[LDA] RbK2Nb3O9 [P3m1] (remark: doubtful: it includes the strain energy of another functional's geometry): energy relative to the composition-weighted average of KNbO3 and RbNbO3 in their R3m forms = 1.461 meV per atom
[r2SCAN] Rb2KNb3O9 [P3m1]: energy relative to the composition-weighted average of KNbO3 and RbNbO3 in their R3m forms = 2.347 meV per atom